Calculated properties

## Mo substituting for one Si atom at a depth of 4.6 Å in Si/Ti-terminated C54-TiSi2(131), c > b > a cell setting
rev-vdW-DF2 results
z(Mo) − z(top atoms of clean surface): -4.82 Å
deviation of the molybdenum atom from the regular lattice position: 0.25 Å
distance from the molybdenum atom to its nearest titanium neighbor: 2.54 Å
distance from the molybdenum atom to its nearest silicon neighbor: 2.61 Å
partial charge on Mo from Bader analysis: -0.19 e
maximum atomic displacement d_max in the host: 0.13 Å

## single Mo-for-Si substitution in the surface plane of Ti5Si3(0001) with mixed Si/Ti termination
rev-vdW-DF2 results
z(Mo) − z(top atoms of clean surface): -0.01 Å
deviation of the molybdenum atom from the regular lattice position: 0.06 Å
distance from the molybdenum atom to its nearest titanium neighbor: 2.43 Å
partial charge on Mo from Bader analysis: -1.11 e
maximum atomic displacement d_max in the host: 0.27 Å